Au adsorbed on free-standing single-layer 2H-WSe₂ by DFT-HSE06 (remark: not checked against measurements) => E_f(q = 0), μ_Au = μ(fcc Au) 2.50 eV
NH2 on S's site in free-standing monolayer 2H-MoS2 by DFT-HSE06 (remark: a lower bound, as the guest's own compounds aren't counted; not checked against measurements) => neutral formation energy, Mo-rich, with N from N₂ gas and H from H₂ gas -0.01 eV, neutral formation energy, S-rich, with N from N₂ gas and H from H₂ gas 1.45 eV